Simulation summary

harmonic transition-state theory on rev-vdW-DF2 predicts that the reaction SiBr2N(CH3)2* → SiBrN(CH3)2* + Br* on Si-terminated ZrSi2(021) (axes c < a < b) (remark: this method missed its lab check on barriers; no saddle, as the path falls straight to the products) has a log10 of the forward rate constant in s⁻¹ (200 °C) of 12.7, a log10 of the forward rate constant in s⁻¹ (300 °C) of 12.8, a log10 of the forward rate constant in s⁻¹ (400 °C) of 12.8 and a log10 of the backward rate constant in s⁻¹ (300 °C, per site at unit coverages) of 5.3.
harmonic transition-state theory on r2SCAN+rVV10//rev-vdW-DF2 gives the reaction RuH2* → RuH* + H* on Ru/Si-terminated CsCl-type RuSi(110) (remark: the same calculation in rev-vdW-DF2 missed its lab check on barriers) a log10 of the forward rate constant in s⁻¹ (200 °C) of 7.6, a log10 of the forward rate constant in s⁻¹ (300 °C) of 8.6, a log10 of the forward rate constant in s⁻¹ (400 °C) of 9.3 and a log10 of the backward rate constant in s⁻¹ (300 °C, per site at unit coverages) of 11.9.
harmonic transition-state theory on r2SCAN+rVV10//rev-vdW-DF2 gives the reaction Al(C2H5)3I* → Al(C2H5)2I* + C2H5* on Al-terminated γ-TiAl(110) (remark: the same calculation in rev-vdW-DF2 missed its lab check on barriers; the slab's lower magnetic state isn't used) a log10 of the forward rate constant in s⁻¹ (200 °C) of 6.2, a log10 of the forward rate constant in s⁻¹ (300 °C) of 7.3, a log10 of the forward rate constant in s⁻¹ (400 °C) of 8.1 and a log10 of the backward rate constant in s⁻¹ (300 °C, per site at unit coverages) of 3.6.
harmonic transition-state theory on RPBE//rev-vdW-DF2 gives the reaction CH3CH2I* → CH3CHI* + H* on Mo(110) (remark: the path may rise further; only an estimate, as no saddle converged; a reactant or product has no intact minimum; further bonds break past the saddle) a log10 of the forward rate constant in s⁻¹ (200 °C) of 5.2, a log10 of the forward rate constant in s⁻¹ (300 °C) of 6.3, a log10 of the forward rate constant in s⁻¹ (400 °C) of 7.0 and a log10 of the reaction probability per collision from the gas (300 °C) of -5.3.
harmonic transition-state theory on optB88-vdW//rev-vdW-DF2 gives the Langmuir–Hinshelwood step MoO2Cl2* + H* → MoO2Cl* + HCl* on the Si-terminated (10-11) plane of hexagonal-phase MoSi2 (remark: the same calculation in rev-vdW-DF2 missed its lab check on barriers; the saddle is only one stage's, and another may be higher; DFT didn't follow the whole path) a log10 of the forward rate constant in s⁻¹ (200 °C, per site at unit coverages) of -1.5, a log10 of the forward rate constant in s⁻¹ (300 °C, per site at unit coverages) of 1.2, a log10 of the forward rate constant in s⁻¹ (400 °C, per site at unit coverages) of 3.0 and a log10 of the backward rate constant in s⁻¹ (300 °C, per site at unit coverages) of 8.0.
harmonic transition-state theory on optB88-vdW//rev-vdW-DF2 predicts that the reaction Rh(acac)(cod)* → Rh(acac)* + cod* on Rh(111) (acac: acetylacetonate, cod: 1,5-cyclooctadiene) (remark: the same calculation in rev-vdW-DF2 missed its lab check on barriers; the path may rise further; only an estimate, as no saddle converged) has a log10 of the forward rate constant in s⁻¹ (200 °C) of -2.9, a log10 of the forward rate constant in s⁻¹ (300 °C) of 0.1, a log10 of the forward rate constant in s⁻¹ (400 °C) of 2.2, a log10 of the backward rate constant in s⁻¹ (300 °C, per site at unit coverages) of 5.1 and a log10 of the reaction probability per collision from the gas (300 °C) of 0.0.
harmonic transition-state theory on optB88-vdW//rev-vdW-DF2 gives the reaction RuCp2* → Ru(Cp)* + (Cp)* on Ru(0001) precovered with 7.5 NH per nm² (1.59 nm² cell) (remark: the same calculation in rev-vdW-DF2 missed its lab check on clean surfaces' barriers; the barrier may be too high, as the path starts above the reactants' lowest state; DFT didn't follow the whole path; may be too fast, as any rise to the separated fragments isn't counted) a log10 of the forward rate constant in s⁻¹ (200 °C) of -6.6, a log10 of the forward rate constant in s⁻¹ (300 °C) of -3.3, a log10 of the forward rate constant in s⁻¹ (400 °C) of -0.9 and a log10 of the reaction probability per collision from the gas (300 °C, if the layer doesn't block it) of -11.5.
harmonic transition-state theory on RPBE//rev-vdW-DF2 gives decomposition of adsorbed CHNH to adsorbed CH and adsorbed NH on Co/Si-terminated CoSi2(110) a log10 of the forward rate constant in s⁻¹ (200 °C) of 1.4, a log10 of the forward rate constant in s⁻¹ (300 °C) of 3.4, a log10 of the forward rate constant in s⁻¹ (400 °C) of 4.8 and a log10 of the backward rate constant in s⁻¹ (300 °C, per site at unit coverages) of -1.0.